Within MS0, CaAgIn2 in R3m is found to have an average volume per atom of 26 Å³/atom.
RhPt2Sn in P4/mmm (+1.2% uniaxial strain along [110]) was studied in r²SCAN+SOC, where its density of states within about 0.2 eV of the Fermi energy equals 0.591 states/eV per atom, its average band velocity magnitude at EF equals 3.025 10⁵ m/s, its total energy per atom referenced to zero strain equals 1.826 meV per atom and its uniaxial stress (tension positive) equals 2.878 GPa.
Within r2SCAN meta-GGA, Ga3B2Sb5 in R3m is found to have an average volume per atom of 24 Å³/atom.
Li2Nb2Se3Te in P3m1 was studied in MS2, where its computed E_gap equals 0.7 eV.
Within DFT-LDA, tin ditelluride (SnTe2) in P6_3/mmc is found to have a density of states within about 0.2 eV of the Fermi energy of 0.593 states/eV per atom.
Within EAM (force field), ZrPt5 in Cmmm is found to have an isotropic shear modulus μ (Hill approximation) of 18.16 GPa, a Hill-averaged Young's modulus of 52.63 GPa, a Hill-averaged Poisson ratio of 0.449, an isotropic aggregate VP of 3.308 km/s, a polycrystalline transverse sound velocity of 1.008 km/s and a ΘD (elastic) of 134.3 K.
MgTi5 in P-6m2 was studied in r²SCAN+D3(BJ)-ATM, where its density of states within about 0.2 eV of the Fermi energy equals 0.860 states/eV per atom.
Within HSE06 hybrid DFT, Si3Ge2Sn in P3m1 (-1.6% axial strain in the [0001] direction) is found to have a computed E_gap of 0.5 eV.
Rh5Cd in P4/mmm was studied in HSE06 hybrid DFT, where its density of states within about 0.4 eV of the Fermi energy equals 0.818 states/eV per atom.
Mn2WCo3Pt3Ni3 in P-1 was studied in MACE-MPA-0 (machine-learned potential), where its B0 equals 212 GPa.
Within rVV10, HfPtS2Se2 in C2/m is found to have an average volume per atom of 23 Å³/atom.
Sc4Fe3RuIn4 in Imm2 was studied in r2SCAN meta-GGA (remark: doubtful: the cell isn't fully relaxed), where its formation energy from the elements equals -0.2 eV atom⁻¹.
SrCu2P4 in I4/mmm was studied in GGA-PBEsol, where its average volume per atom equals 18 Å³/atom.
Al3As2Sb in P3m1 (ε_biax = +2% in the (0001) plane, all other strains zero) was studied in HSE06 hybrid DFT, where its computed E_gap equals 1.3 eV.
Ga2NP in P3m1 ((10-10) biaxial strain, ε = +1.2%) was studied in PET-OMat-S (machine-learned potential), where its average volume per atom equals 16 Å³/atom.
BaCo2C2 in I4/mmm was studied in GGA-PBEsol, where its B0 equals 143 GPa.
In2Ga5AlAs8 in P3m1 (keeping the In2Ga5AlP8 lattice) was studied in MS0, where its computed direct gap Eg,dir equals 0.489 eV.
Ti3Ir2ZnGaAl2 in Amm2 was studied in HSE06 hybrid DFT, where its formation energy from the elements equals -0.7 eV atom⁻¹.
Na3BiS4 in I-42m was studied in PET-OMAD-S (machine-learned potential), where its B0 equals 23 GPa.
Within GGA-PBEsol, Ba2AuN in R-3m (remark: doubtful) is found to have an orientationally averaged effective hole mass (harmonic average) of 0.437 mₑ.
Within DFT-LDA, Ta3RhPt2 in P4/mmm is found to have a density of states within about 0.2 eV of the Fermi energy of 0.638 states/eV per atom.
Within r2SCAN meta-GGA, ordered Sc0.5In0.5N in P4/nmm ((001) biaxial strain, ε = -1.5%) is found to have a cell length a of 3.197 Å, a lattice parameter c of 9.300 Å, a density of 6.561 g/cm^3, a ⟨dNN⟩ of 2.242 Å, a shortest N–X distance (X in the first shell) of 2.222 Å and a longest N–X distance (X = first-shell neighbor) of 2.384 Å.
TiWGe in I4mm was studied in r2SCAN meta-GGA, where its formation energy from the elements equals -0.2 eV atom⁻¹.
SrLaZnNbO6 in P1 was studied in r2SCAN meta-GGA (remark: doubtful), where its polycrystalline transverse sound velocity equals 3.088 km/s and its ΘD (elastic) equals 440.8 K.